Computed values

According to r²SCAN, Mo2O5Si (R32) has a largest atomic moment of 0.58 μB, a magnetisation of 0.00 T and a lead of parallel spins over the best other order of -5 meV per magnetic atom.

According to r2SCAN+U, Cr4Cu8Ge7O24 (P2/m) has a largest atomic moment of 2.39 μB, a magnetisation of 0.00 T and a lead of parallel spins over the best other order of -46 meV per magnetic atom.

At the r2SCAN+rVV10 level, AlCrFeScTe6 (P-1) (remark: the magnetic order is undecided) shows a largest atomic moment of 3.42 μB, a magnetisation of 0.12 T and a lead of parallel spins over the best other order of -182 meV per magnetic atom.

At the r2SCAN+rVV10 level, AgTa2Te6Y (P-1) shows a largest atomic moment of 0.22 μB, a magnetisation of 0.00 T and a size of the spin polarisation at Fermi level of 2 %.